DFT results

formula  space group  functional  result
Na$_5$InBr$_6$  #12  r²SCAN + SOC  spin-splitting energy ΔE (VB) 0.00 meV; valence-band spin-splitting coefficient α 0.00 eV Å; spin splitting Δ$_{CB}$ 0.00 meV; spin-splitting strength α in the conduction band 0.00 eV Å
Rb$_4$IBr$_3$  #65  r²SCAN + SOC  spin-splitting energy ΔE (VB) 0.00 meV; valence-band spin-splitting coefficient α 0.00 eV Å; spin splitting Δ$_{CB}$ 0.00 meV; spin-splitting strength α in the conduction band 0.00 eV Å
FrSr2AtO6  R3  r²SCAN + SOC  spin-splitting energy ΔE (VB) 46 meV; spin splitting Δ$_{CB}$ 3 meV; spin-splitting strength α in the conduction band 0.12 eV Å
RbC$_4$O$_2$N$_2$H$_3$S  #12  r²SCAN + SOC  spin-splitting energy ΔE (VB) 0.00 meV; valence-band spin-splitting coefficient α 0.00 eV Å; spin splitting Δ$_{CB}$ 0.00 meV; spin-splitting strength α in the conduction band 0.00 eV Å
Hg(NO$_3$)I  #62  r²SCAN + SOC  spin-splitting energy ΔE (VB) 0.00 meV; valence-band spin-splitting coefficient α 0.00 eV Å; spin splitting Δ$_{CB}$ 0.00 meV; spin-splitting strength α in the conduction band 0.00 eV Å
C$_9$H$_{19}$AlN$_2$  #59  r²SCAN + SOC  spin-splitting energy ΔE (VB) 0.00 meV; valence-band spin-splitting coefficient α 0.00 eV Å; spin splitting Δ$_{CB}$ 0.00 meV; spin-splitting strength α in the conduction band 0.00 eV Å
Tl$_3$La$_2$AcS$_6$  #12  r²SCAN + SOC  spin-splitting energy ΔE (VB) 0.00 meV; valence-band spin-splitting coefficient α 0.00 eV Å; spin splitting Δ$_{CB}$ 0.00 meV; spin-splitting strength α in the conduction band 0.00 eV Å
Ag$_2$Se$_2$O$_7$  #12  r²SCAN + SOC  spin-splitting energy ΔE (VB) 0.00 meV; valence-band spin-splitting coefficient α 0.00 eV Å; spin splitting Δ$_{CB}$ 0.00 meV; spin-splitting strength α in the conduction band 0.00 eV Å
orthorhombic Y2Mo3O12  Pbcn  r²SCAN + SOC  spin-splitting energy ΔE (VB) 0.00 meV; valence-band spin-splitting coefficient α 0.00 eV Å; spin splitting Δ$_{CB}$ 0.00 meV; spin-splitting strength α in the conduction band 0.00 eV Å
SrAc$_2$H$_8$  #71  r²SCAN + SOC  spin-splitting energy ΔE (VB) 0.00 meV; valence-band spin-splitting coefficient α 0.00 eV Å; spin splitting Δ$_{CB}$ 0.00 meV; spin-splitting strength α in the conduction band 0.00 eV Å
Na$_3$AcSb$_2$Se$_6$  #12  r²SCAN + SOC  spin-splitting energy ΔE (VB) 0.00 meV; valence-band spin-splitting coefficient α 0.00 eV Å; spin splitting Δ$_{CB}$ 0.00 meV; spin-splitting strength α in the conduction band 0.00 eV Å
(NH$_4$)$_3$Ta$_2$(NH)$_3$Cl$_7$  #63  r²SCAN + SOC  spin-splitting energy ΔE (VB) 0.00 meV; valence-band spin-splitting coefficient α 0.00 eV Å; spin splitting Δ$_{CB}$ 0.00 meV; spin-splitting strength α in the conduction band 0.00 eV Å
Cs$_2$Li$_4$BiSb  #25  r²SCAN + SOC  spin-splitting energy ΔE (VB) 0.00 meV; valence-band spin-splitting coefficient α 0.12 eV Å; spin splitting Δ$_{CB}$ 0.00 meV; spin-splitting strength α in the conduction band 0.15 eV Å
Y$_2$Ag$_2$Se$_3$S  #8  r²SCAN + SOC  spin-splitting energy ΔE (VB) 0.00 meV; valence-band spin-splitting coefficient α 0.08 eV Å; spin splitting Δ$_{CB}$ 0.00 meV
CsBeI$_3$  #12  r²SCAN + SOC  spin-splitting energy ΔE (VB) 0.00 meV; valence-band spin-splitting coefficient α 0.00 eV Å; spin splitting Δ$_{CB}$ 0.00 meV; spin-splitting strength α in the conduction band 0.00 eV Å
AuRhS$_2$  #13  r²SCAN + SOC  spin-splitting energy ΔE (VB) 0.00 meV; valence-band spin-splitting coefficient α 0.00 eV Å; spin splitting Δ$_{CB}$ 0.00 meV; spin-splitting strength α in the conduction band 0.00 eV Å
YScCF$_2$  #156  r²SCAN + SOC  spin-splitting energy ΔE (VB) 0.00 meV; spin splitting Δ$_{CB}$ 0.00 meV
NaInThBr$_6$  #163  r²SCAN + SOC  spin-splitting energy ΔE (VB) 0.00 meV; valence-band spin-splitting coefficient α 0.00 eV Å; spin splitting Δ$_{CB}$ 0.00 meV; spin-splitting strength α in the conduction band 0.00 eV Å
CuAlTeS  #9  r²SCAN + SOC  spin-splitting energy ΔE (VB) 4 meV; valence-band spin-splitting coefficient α 0.22 eV Å; spin splitting Δ$_{CB}$ 3 meV; spin-splitting strength α in the conduction band 0.27 eV Å
PO$_2$  #11  r²SCAN + SOC  spin-splitting energy ΔE (VB) 0.00 meV; valence-band spin-splitting coefficient α 0.00 eV Å; spin splitting Δ$_{CB}$ 0.00 meV; spin-splitting strength α in the conduction band 0.00 eV Å
Na$_2$TlCl$_5$  #63  r²SCAN + SOC  spin-splitting energy ΔE (VB) 0.00 meV; valence-band spin-splitting coefficient α 0.00 eV Å; spin splitting Δ$_{CB}$ 0.00 meV; spin-splitting strength α in the conduction band 0.00 eV Å
CaYbH2Cl2  P4mm  r²SCAN + SOC  spin-splitting energy ΔE (VB) 25 meV; spin splitting Δ$_{CB}$ 6 meV; spin-splitting strength α in the conduction band 0.18 eV Å
Na$_2$BiAsSe$_4$  #10  r²SCAN + SOC  spin-splitting energy ΔE (VB) 0.00 meV; valence-band spin-splitting coefficient α 0.00 eV Å; spin splitting Δ$_{CB}$ 0.00 meV; spin-splitting strength α in the conduction band 0.00 eV Å
C26H16N2S2  P-1  r²SCAN + SOC  spin-splitting energy ΔE (VB) 0.00 meV; valence-band spin-splitting coefficient α 0.00 eV Å; spin splitting Δ$_{CB}$ 0.00 meV; spin-splitting strength α in the conduction band 0.00 eV Å
C19H15NO5  P-1  r²SCAN + SOC  spin-splitting energy ΔE (VB) 0.00 meV; valence-band spin-splitting coefficient α 0.00 eV Å; spin splitting Δ$_{CB}$ 0.00 meV; spin-splitting strength α in the conduction band 0.00 eV Å
Al$_2$P$_4$S$_{13}$  #2  r²SCAN + SOC  spin-splitting energy ΔE (VB) 0.00 meV; valence-band spin-splitting coefficient α 0.00 eV Å; spin splitting Δ$_{CB}$ 0.00 meV; spin-splitting strength α in the conduction band 0.00 eV Å
Li$_2$ScBr$_5$  #8  r²SCAN + SOC  spin-splitting energy ΔE (VB) 34 meV; valence-band spin-splitting coefficient α 0.21 eV Å; spin splitting Δ$_{CB}$ 22 meV
BaSnGe$_3$O$_9$  #188  r²SCAN + SOC  spin-splitting energy ΔE (VB) 7 meV; spin splitting Δ$_{CB}$ 0.00 meV
FeZr$_6$Cl$_{14}$  #64  r²SCAN + SOC  spin-splitting energy ΔE (VB) 0.00 meV; valence-band spin-splitting coefficient α 0.00 eV Å; spin splitting Δ$_{CB}$ 0.00 meV; spin-splitting strength α in the conduction band 0.00 eV Å
Cs$_4$Na$_2$BiSb  #187  r²SCAN + SOC  spin-splitting energy ΔE (VB) 0.00 meV; spin splitting Δ$_{CB}$ 0.00 meV
C$_{10}$H$_{10}$Br$_4$I$_2$N$_2$O$_2$U  #2  r²SCAN + SOC  spin-splitting energy ΔE (VB) 0.00 meV; valence-band spin-splitting coefficient α 0.00 eV Å; spin splitting Δ$_{CB}$ 0.00 meV; spin-splitting strength α in the conduction band 0.00 eV Å
Bi$_2$InTaO$_7$  #74  r²SCAN + SOC  spin-splitting energy ΔE (VB) 0.00 meV; valence-band spin-splitting coefficient α 0.00 eV Å; spin splitting Δ$_{CB}$ 0.00 meV; spin-splitting strength α in the conduction band 0.00 eV Å